Within GGA-PBEsol, Rb₂LaScS₄ [P3̄m1] (on the lattice of Rb2YScS4) is found to have a lowest Γ-point phonon frequency excluding acoustic modes (imaginary reported as negative) of 53.44 cm-1, an average high-frequency dielectric constant of 5.631, a static refractive index n(0) averaged over directions of 2.373 and a birefringence (ne − no) of -0.299. Within MACE-MPA-0 (machine-learned potential), Sn₆STe₅ [C2/m] is found to have a lowest Γ-point phonon frequency excluding acoustic modes (imaginary reported as negative) of -51.14 cm-1. In experiments on unstrained Si (diamond, Fd-3m), the thermal conductivity is 1.5 W/(cm K). Within GGA-PBEsol, Si [C2/m] (-1% uniaxial strain along [100]) is found to have a lowest Γ-point phonon frequency excluding acoustic modes (imaginary reported as negative) of 70.37 cm-1, an average lattice thermal conductivity at room temperature of 47.09 W/m·K and an isotopically pure lattice thermal conductivity κ_pure at room temperature, averaged over x, y and z of 48.50 W/m·K. Within GGA-PBEsol, ZnAg₃Zr₄Bi₄ [I4mm] (on the lattice of Mg3ZnZr4Bi4) is found to have a lowest Γ-point phonon frequency excluding acoustic modes (imaginary reported as negative) of 54.86 cm-1.